[DFT (LDA)] ordered Ge0.8Si0.2 (I4/mmm, no. 139): near-Fermi-level density of states (DOS, window half-width ≈ 0.2 eV) = 0.381 states/eV per atom
[DFT (LDA)] RhCo7 (Fm-3m, no. 225), on the lattice of RhCu7: near-Fermi-level density of states (DOS, window half-width ≈ 0.2 eV) = 1.391 states/eV per atom, spin polarization P close to the Fermi level = -58.69 %, maximum site-projected spin moment = 1.831 μB
[LDA (VWN)] Ni3FeAl4 (P4/mmm, no. 123): near-Fermi-level density of states (DOS, window half-width ≈ 0.2 eV) = 0.591 states/eV per atom
[OFR2] ZrNiSi2 (P4/nmm, no. 129): near-Fermi-level density of states (DOS, window half-width ≈ 0.2 eV) = 0.624 states/eV per atom
[DFT-PBEsol] HfZrSnC (P-3m1, no. 164): near-Fermi-level density of states (DOS, window half-width ≈ 0.2 eV) = 0.377 states/eV per atom, polycrystalline shear modulus in the Voigt-Reuss-Hill approximation = 93.91 GPa, Young's modulus (Voigt–Reuss–Hill average) = 231.5 GPa, elastic stiffness coefficient c11 = 254.9 GPa, elastic stiffness coefficient c12 = 66.25 GPa, elastic stiffness coefficient c13 = 99.42 GPa
[AM05] PtNiAgAl3 (P4mm, no. 99), on the lattice of PtNiCuAl3: near-Fermi-level density of states (DOS, window half-width ≈ 0.2 eV) = 0.278 states/eV per atom
[DFT (r2SCAN)] Hf4ZnP (I422, no. 97): near-Fermi-level density of states (DOS, window half-width ≈ 0.2 eV) = 0.753 states/eV per atom, polarization-averaged intraband plasma energy = 3.120 eV, intraband plasma frequency ω_p (E ∥ ab) = 2.846 eV, bare c-axis plasma frequency ω_p,c = 3.605 eV, directionally averaged resistivity–mean free path product = 15.36 10⁻¹⁶ Ω m², basal-plane ρλ = 17.40 10⁻¹⁶ Ω m²
[DFT (r2SCAN)] Mo2TiSi3 (Amm2, no. 38): near-Fermi-level density of states (DOS, window half-width ≈ 0.2 eV) = 0.138 states/eV per atom
[r²SCAN+SOC] TaAu (P4/nmm): near-Fermi-level density of states (DOS, window half-width ≈ 0.2 eV) = 0.958 states/eV per atom
[DFT (r2SCAN)] Hf3CO2 (Immm, no. 71), -1% biaxial strain in the (001) plane: near-Fermi-level density of states (DOS, window half-width ≈ 0.2 eV) = 0.263 states/eV per atom, E_strain = 3.036 meV per atom, average in-plane normal stress (+ tensile, − compressive) = -4.329 GPa
[DFT (LDA)] Ni2AgGa2 (P-3m1, no. 164), on the lattice of Pt2AgGa2: near-Fermi-level density of states (DOS, window half-width ≈ 0.2 eV) = 0.533 states/eV per atom
[DFT (r2SCAN)] Y2In2S (R-3m, no. 166), +2% biaxial strain in the (0001) plane: near-Fermi-level density of states (DOS, window half-width ≈ 0.2 eV) = 0.598 states/eV per atom, E_strain = 5.458 meV per atom, average in-plane normal stress (+ tensile, − compressive) = 1.586 GPa
[MS-PBEl] LaCuSb (I41md, no. 109), on the lattice of LaPtSb: near-Fermi-level density of states (DOS, window half-width ≈ 0.2 eV) = 0.645 states/eV per atom
[DFT (LDA)] Hf2NiAl3 (R-3m, no. 166): near-Fermi-level density of states (DOS, window half-width ≈ 0.2 eV) = 0.909 states/eV per atom
[DFT-PBEsol] Fr2WOCl5 (I4mm, no. 107) (remark: doubtful: the average over energy may be far from the value at the Fermi level itself, and can even change the other way): near-Fermi-level density of states (DOS, window half-width ≈ 0.2 eV) = 0.483 states/eV per atom
[DFT (r2SCAN)] BaGeSi (P-6m2, no. 187): near-Fermi-level density of states (DOS, window half-width ≈ 0.2 eV) = 0.556 states/eV per atom, polarization-averaged intraband plasma energy = 4.471 eV, intraband plasma frequency ω_p (E ∥ ab) = 5.119 eV, bare c-axis plasma frequency ω_p,c = 2.750 eV, directionally averaged resistivity–mean free path product = 15.98 10⁻¹⁶ Ω m², basal-plane ρλ = 12.49 10⁻¹⁶ Ω m²